formula & theory & remark & hole barrier [eV] \\
\hline
amorphous Ti$_{0.9}$La$_{0.1}$O$_{1.95}$/gallium nitride interface & r²SCAN with hybrid band edges & a learned potential made the glass & 0.884 \\
IrZr/amorphous hafnium oxide stack & r²SCAN with HSE06 band edges & a learned potential made the glass; doubtful & 4.06 \\
Ta$_{3}$Ca/amorphous silica stack & r²SCAN with HSE06 band edges & a learned potential made the glass; doubtful & 6.14 \\
amorphous Al$_{0.7}$Ta$_{0.3}$O$_{1.8}$/gallium nitride interface & r²SCAN with hybrid band edges & a learned potential made the glass & 1.29 \\
NiRh/amorphous hafnium oxide stack & r²SCAN with HSE06 band edges & a learned potential made the glass; doubtful & 3.30 \\
amorphous Nb0.6Dy0.4O2.1 on 4H-SiC & r²SCAN with hybrid band edges & a learned potential made the glass; 4f levels left out & 2.36 \\
Zn$_{3}$Sb/amorphous hafnium oxide stack & r²SCAN with HSE06 band edges & a learned potential made the glass; doubtful & 3.91 \\
Mg$_{3}$Sn/amorphous hafnium silicate stack & r²SCAN with HSE06 band edges & a learned potential made the glass; doubtful & 5.15 \\
amorphous Nd$_{0.6}$Hf$_{0.4}$O$_{1.7}$/4H-SiC interface & r²SCAN with hybrid band edges & a learned potential made the glass; 4f levels left out & 2.32 \\
tetragonal bismuth oxytelluride (112) contacted by hexagonal titanium monoselenide (10-10) & r²SCAN+rVV10 with HSE06 band edges & this method failed a lab check: a barrier's change between two metals on one substrate & 0.455 \\
HfZr on amorphous HfO2 & r²SCAN with HSE06 band edges & a learned potential made the glass; doubtful & 4.35 \\
AuPt/amorphous silica stack & r²SCAN with HSE06 band edges & a learned potential made the glass; doubtful & 4.20 \\